Simulation summary

Formula  Case  Theory  Remark  Energy barrier from the initial state to the transition state [eV]  Backward barrier [eV]
ordinary near-interface As–As bond in Al₂O₃/GaAs(001) (As-terminated substrate)  1.5 Å into the GaAs from interface 2, the lower As-terminated (001) face of GaAs against Al2O3, total charge 0, reaction: As-As + H2O → As-OH + H-As  r2SCAN meta-GGA  one path at one site in one model; may include a change elsewhere in the stack; more than one step, with one saddle converged; not checked against measurements  2.60  1.45